Simulation summary

A C atom (bonded to H and 2 C) of intact adsorbed aniline on clean β-Si<sub>3</sub>N<sub>4</sub>(0001) surface (surface coverage 0.67 nm⁻²) was studied in r2SCAN ΔSCF on r2SCAN+rVV10 geometries (remark: not checked against measurements; the surface is metastable, as it has a lower form), where its core-level C 1s binding-energy shift (relative to C bonded to H and 2 C in gaseous aniline, 1.39 and 1.40 Å from its heavy neighbours) equals 0.70 eV, its initial-state part of the C 1s shift (relative to C bonded to H and 2 C in gaseous aniline, 1.39 and 1.40 Å from its heavy neighbours) equals 1.97 eV and its final-state (screening) part of the C 1s shift (relative to C bonded to H and 2 C in gaseous aniline, 1.39 and 1.40 Å from its heavy neighbours) equals -1.27 eV.

The step along [011] on the Al-ended (100) surface of RuAl (space group Pm-3m) (unreconstructed, one layer high) was studied in DFT-PBEsol (remark: the same calculation in r2SCAN+rVV10 missed its lab check), where its step formation energy per length (extrapolated to an isolated step from terraces 4.2 to 12.6 Å wide) equals 309.6 meV/Å.

adsorbed CH<sub>2</sub>CCH on Mo(111) was studied in rev-vdW-DF2 (remark: this method missed its lab check), where its formation energy (against CH4(g) and H2(g)) equals 1.85 eV.

Within r2SCAN+rVV10, MoO2Cl2 adsorbed on bare wurtzite ZnO(10-10) (coverage 0.75 per nm², intact) (remark: partly dissociated, with a bond stretched by over 18%; at best metastable, as a reacted form is lower in r2SCAN+rVV10) is found to have a shortest bond from adsorbate Cl to surface Zn of 2.25 Å, a shortest bond from adsorbate O to surface Zn of 1.98 Å, a shortest bond from adsorbate Mo to surface O of 1.91 Å, a largest change in Mo-Cl bond length on adsorption of 0.477 Å and a largest change in Mo-O bond length on adsorption of 0.067 Å.

Within HSE06 ΔSCF on r2SCAN+rVV10 geometries, an N atom (in NH2; bonded to 2 H, and to Si of the surface; one of 2 alike) of reacted N2H4 (split into 2 × NH2 (on Si)) on bare Si(100), with buckled dimers (p(2×2)) (coverage 0.85 per nm²) (remark: other products may be lower) is found to have a core-level N 1s binding energy (from the vacuum level of the adsorbate-free surface, calibrated to one measured line) of 403.21 eV.

Within ωB97X-D3(BJ), gaseous HfCp2(OMe)⁺ (singlet, cation of: bis(cyclopentadienyl)(methoxo)hafnium) is found to have a Hirshfeld charge on the Hf atom of 0.77 e, a least positive Hirshfeld charge on one cyclopentadienyl ligand of 0.17 e, a most positive Hirshfeld charge on one cyclopentadienyl ligand of 0.18 e and a Hirshfeld charge on the methoxo ligand of -0.12 e.

SrTiO<sub>3</sub> in the perovskite structure with 4 La and 4 Al substituting for Sr and Ti, respectively, per 8 f.u. (one quasi-random cell, stress-free, space group Cc, pseudocubic axes a ≤ b ≤ c, single domain at 0 K and fixed strain) was studied in DFT-PBEsol (remark: the same calculation in r2SCAN+rVV10 missed its lab check; omits the quantum motion that keeps real SrTiO3 non-polar), where its permittivity between fields of ±1 MV/cm (along a) equals 47.1, its polarization induced by 1 MV/cm (along a, in the stiffer sense) equals 4.07 μC/cm², its energy density stored at 1 MV/cm (along a, in the stiffer sense) equals 2.02 J/cm³, its polarization induced by 1 MV/cm (along a, in the softer sense) equals 4.10 μC/cm² and its energy density stored at 1 MV/cm (along a, in the softer sense) equals 2.04 J/cm³.

Interstitial F in tetragonal BaTiO3 (space group P4mm) was studied in DFT-r2SCAN (remark: the perfect host is probably unstable at 0 K; the spin is unsure; a lower state may be missing; the guest may have taken a host atom's site), where its unpaired electrons (charge +2) equals 1 and its local moment on the F atom (charge +2, in its PAW sphere) equals 0.00 μB.

Within DFT-PBEsol, monoclinic HfO<sub>2</sub> with a (310) twin boundary (remark: from thin grains and few k-points, so it can be tenths of an eV off; the two grains' band edges are offset, which narrows the gap; a lower structure may exist) is found to have a highest occupied level relative to the bulk valence band maximum of 0.55 eV and a lowest empty level relative to the bulk conduction band minimum of 0.10 eV.

Within LAK on r2SCAN geometries, Bi-doped Ge (Fd-3m, 3.4×10²⁰ cm⁻³, 0.781 at.% substitutional Bi) (periodic neutral impurities, r2SCAN lattice of the undoped host, spin-orbit coupling neglected, conduction band minimum taken at the L point) (remark: not checked against measurements) is found to have a Fermi level above the conduction band edge (undoped host with as many electrons in rigid bands) of 0.271 eV and a density of states at the Fermi level (undoped host with as many electrons in rigid bands) of 2.1e+21 per eV per cm³.

the reaction SiBr* → Br* + Si* on Si-terminated C49-TiSi2(021) (axes a < c < b) was studied in RPBE//rev-vdW-DF2, where its activation barrier from the adsorbed reactant equals 0.61 eV.

Within r2SCAN+rVV10, a loss peak (mostly the Si-H stretch of SiH bonded to three C) in the infrared difference spectrum (after less before, reacting groups only, field normal to the surface, 20 cm-1 line width) of the step Si-H* + MoO2Cl2 → Si-MoO2Cl* + HCl on 4H-SiC(0001) slab with one H adsorbed on every first-layer Si atom (simulation cell of 1.0 nm²) (remark: not checked against measurements; the product may have lower forms) is found to have an infrared intensity lost (per cell, as that of one line of the same height) of 80 km/mol.